Computed values

| Formula | Symmetry | Case | Method | Theoretical E_gap [eV] |
|---|---|---|---|---|
| orthorhombic Pd₅Ni₄ | Immm | FM ordering | DFT (r2SCAN) | 0.00 |
| rhombohedral Ni₂ZnSn₄ | R3̄m | - | HISS | 0.00 |
| monoclinic MgLi₂SiS₄ | C2 | - | DFT (r2SCAN) | 3.88 |
| orthorhombic KTlCdSiS₄ | I222 | - | TPSSh | 3.62 |